Computed values

According to r²SCAN, a (11-20) slab of InAuCuBi in P3m1, No. 156 (8.7 Å thick layer) has an electronic density of states near the Fermi level (within about 0.2 eV) of 0.531 states/eV per atom.

According to HISS+SOC, a (110) slab of CaTcF6 in Fm-3m, No. 225 (8.8 Å thick layer) has an electronic density of states near the Fermi level (within about 0.2 eV) of 0.655 states/eV per atom.

According to r2SCAN+D3(BJ)-ATM, the (010) surface of Ti5Nb in Amm2 (4.9 Å film) has an electronic density of states near the Fermi level (within about 0.2 eV) of 1.590 states/eV per atom.

According to r2SCAN+rVV10, the (110) surface of Zr2CoNiSb2 in I-42d (8.5 Å film) has an electronic density of states near the Fermi level (within about 0.2 eV) of 0.507 states/eV per atom.

At the PBEsol+SOC level, CeCoGe in P4/nmm, No. 129 shows an electronic density of states near the Fermi level (within about 0.2 eV) of 1.815 states/eV per atom, a largest on-site spin moment of 0.612 μ_B and a largest single-atom μ_orb (magnitude) of 0.255 μ_B.

According to r2SCAN+SOC, the (10-11) surface of AlB2-type ZrB2 in P6/mmm (6.5 Å film) has an electronic density of states near the Fermi level (within about 0.2 eV) of 0.300 states/eV per atom.

According to GGA-PBEsol, MgPt5Zn4 in P4/mmm has an electronic density of states near the Fermi level (within about 0.2 eV) of 0.215 states/eV per atom, an isotropic shear modulus μ (Hill approximation) of 71.29 GPa, an E_VRH of 189.8 GPa, a second-order elastic constant C11 of 313.6 GPa, a second-order elastic constant C12 of 95.76 GPa and a second-order elastic constant C13 of 162.2 GPa.

According to r2SCAN+SOC, a (010) slab of YZr5N6 in C2/m, No. 12 (9.7 Å thick layer) has an electronic density of states near the Fermi level (within about 0.2 eV) of 0.341 states/eV per atom.